Task: estimate the DD-RSH-CAM result for LiHBrI (space group Pm).
Answer: theoretical bandgap 5.9 eV

Q: What does PBEsol+DMFT give for VRh3 (space group Pm-3m) (-1.5% uniaxial strain along [111])?
A: The theoretical bandgap is 0.0 eV.

Task: estimate the PBE0 result for HgBe4S5 (space group I-4m2) (-3% uniaxial strain along [110]).
Answer: theoretical bandgap 3.8 eV

Task: estimate the DSH result for ScInAl2N4 (space group P-4m2) (+2.4% biaxial strain in the (100) plane).
Answer: theoretical bandgap 3.0 eV

Task: estimate the DFT-PBEsol result for Ba2TeCl2 (space group P-3m1).
Answer: theoretical bandgap 2.8 eV

Task: estimate the DFT (LDA) result for SnCsSbBr₆ (space group P312).
Answer: theoretical bandgap 2.3 eV

Q: What does hybrid DFT (HSE06) give for CuCoHf₂Ge₂ (space group P3m1)?
A: The theoretical bandgap is 0.0 eV.

Task: estimate the PBEsol+DMFT result for NiZrSi (space group P-62m).
Answer: theoretical bandgap 0.0 eV

Task: estimate the r²SCAN+D3(BJ) result for rubidium tellurite (space group P321).
Answer: theoretical bandgap 3.9 eV

Task: estimate the v2-sregTM result for BiSbAlS4Cl (space group Cm) (on the lattice of BiSbAlS4Br).
Answer: theoretical bandgap 1.8 eV

Q: What does hybrid DFT (HSE06) give for Hf₂SrBa₂O₇ (space group I4/mmm)?
A: The theoretical bandgap is 5.2 eV.

Task: estimate the B3PW91 result for CaMgSi2N4 (space group I-4).
Answer: theoretical bandgap 5.4 eV